Calculated properties

## (001)-oriented monoclinic Pb3Ca2O8 surface in C2/m
r2SCAN results
surface energy per unit area: 0.4 J m-2

## tetragonal La2BaO2F4 in I4/mmm
r2SCAN results
shear modulus: 42 GPa
E: 110 GPa

## rhombohedral Zr5Sc2B12N in R-3m
r2SCAN results
net magnetization: 0.0 μB/atom

## Ca5PtAu2 in Pbam
r2SCAN results
net magnetization: 0.0 μB/atom